Computed values

ordered Ga₀.₇₅Al₀.₂₅P₀.₆₂₅Sb₀.₃₇₅ (space group R3m), under biaxial strain of +0.8% in the (112̄0) plane / DFT (PBEsol) / volume: 23.5 Å³ per atom
δ-Pd2Al3 (space group P-3m1), +3.38% shear strain between [0001] and [11-20] / HSE06 hybrid DFT / calculated band gap: 0.00 eV
Pd₄Ge (space group P4/nbm) / r2SCAN+SOC (remark: doubtful) / N(E) within ~0.2 eV of E_F: 0.438 states/eV per atom
Al₆N₅As (space group R3), under biaxial strain of -1% in the (0001) plane / HSE06 hybrid DFT / m_e*: 0.26 m_0
Zr₂LaKO₆ (space group P4/mmm) / r2SCAN meta-GGA / volume: 14.1 Å³ per atom
Fe2P-type Pd₂Si, under biaxial strain of -1% in the (112̄0) plane / HSE06 hybrid DFT / N(E) within ~0.2 eV of E_F: 0.161 states/eV per atom / elastic strain energy: 1.495 meV/atom / mean biaxial stress (tension positive): -1.733 GPa
Hg₂PdAg₂Cl₈ (space group C2/m) / r2SCAN+rVV10 / ρ: 5.153 g cm⁻³ / ⟨d_NN⟩: 2.364 Å / lattice parameter along the a axis: 7.903 Å / lattice parameter b: 7.218 Å / lattice parameter c: 11.43 Å / angle between the a and c axes of the conventional cell: 95.30 °
WZnO₄ (space group I4₁/a) / r2SCAN meta-GGA / m_e*: 0.93 m_0
PdPt₃Fe₄ (space group Pmmm) / EAM (force field) / VRH shear modulus G: 57.31 GPa / Hill-averaged Young's modulus: 157.2 GPa / Poisson's ratio ν_H in the Hill approximation: 0.372 / longitudinal wave speed c_L in a polycrystal: 4.372 km s⁻¹ / shear sound speed (polycrystalline): 1.974 km s⁻¹ / elastic-constant Debye temperature T_D: 282.5 K
TlAuI₄ (space group C2/m), under 1 GPa pressure / r2SCAN meta-GGA / lattice parameter along the a axis: 8.068 Å / lattice parameter b: 13.85 Å / lattice parameter c: 4.399 Å / ρ: 6.492 g cm⁻³ / ⟨d_NN⟩: 2.803 Å / shortest bond length from I to its first coordination sphere: 2.652 Å
Pt7Pd2 (space group P-62m) / MGGAC / N(E) within ~0.2 eV of E_F: 1.665 states/eV per atom
NiAs-type NbS / DFT (PBEsol) / single-crystal elastic constant C13: 147.0 GPa / single-crystal elastic constant C33: 381.6 GPa / single-crystal elastic constant C44: 189.6 GPa / Poisson's ratio ν_H in the Hill approximation: 0.266 / longitudinal wave speed c_L in a polycrystal: 7.107 km s⁻¹ / shear sound speed (polycrystalline): 4.012 km s⁻¹
ordered Hf₀.₅Zr₀.₅Sb₀.₅As₀.₅ (space group P6₃mc) / mBEEF / volume: 21.4 Å³ per atom
MgB₂O₄ (space group I4/m) / B3LYP / calculated minimum vertical band gap: 6.613 eV
AgPdSb₄ (space group P4/mmm) / vdW-DF2 / N(E) within ~0.2 eV of E_F: 0.406 states/eV per atom
Hg₂SnZn₃S₆ (space group P1), uniaxial [100] strain of -2.4% / PET-OMAD-S (machine-learned potential) / elastic strain energy: 1.833 meV/atom / longitudinal stress in uniaxial tension (+) or compression (−): -0.991 GPa